First-principles data

Task: estimate the HSE06 on r2SCAN geometries result for an O atom (bonded to 3 In and 1 Zn; 3.84 Å from the defect) at an O vacancy (charge 0; the missing O was bonded to 2 In and 1 Ga; nearest metals Ga at 1.2 Å, In at 1.8 Å, In at 2.6 Å, Ga at 3.3 Å and Zn at 3.6 Å) in underdense amorphous InGaZnO4 of density 5.53 g/cm³ (remark: such values missed their lab check; a learned potential made the glass).
Answer: nuclear quadrupole coupling constant C_Q of ¹⁷O 2.65 MHz